Computed values

formula & space group & method & result \\
\hline
intermetallic V$_2$Cu$_3$Ni$_3$ & Pmmm, #47 & r²SCAN & calculated density 8.234 g/cm³; ⟨d$_{NN}$⟩ 2.500 Å; a-axis length 3.389 Å; lattice parameter b 3.682 Å; lattice parameter c 7.573 Å; mean Cu-site bond distance (CN = 12) 2.567 Å \\
SrBiPO$_6$ & P312, #149 & SevenNet-0 (machine-learned potential) & polycrystalline shear modulus in the Voigt-Reuss-Hill approximation 37.19 GPa; Young's modulus (Voigt–Reuss–Hill average) 98.10 GPa; C$_{11}$ 189.2 GPa; C$_{12}$ 109.8 GPa; C$_{13}$ 48.46 GPa; C$_{33}$ 98.04 GPa \\